DFT results

## Ag2ZrCl6 (space group R-3)
rev-vdW-DF2 results
calculated minimum vertical band gap: 2.680 eV

## Ag2Zn2AlGaSe6 (space group P1)
HSE06 hybrid DFT results
calculated bandgap energy: 1.3 eV

## Hf3V2Se9Te (space group P3m1)
MS-B86bl results
calculated bandgap energy: 0.0 eV

## NaMg2AlSeS3 (space group Cm), -1% biaxial strain in the (010) plane
mTASK results
remark: doubtful
hole effective mass m_h* harmonically averaged over directions: 2.265 m_e